DFT results

[HSE06] BaPbTiSnO6 in Pm (remark: doubtful: it includes the strain energy of another functional's geometry): excess enthalpy over a mechanical mixture of Pmm2 BaPbTi₂O₆ and Pmm2 BaPbSn₂O₆ = 3.677 meV atom⁻¹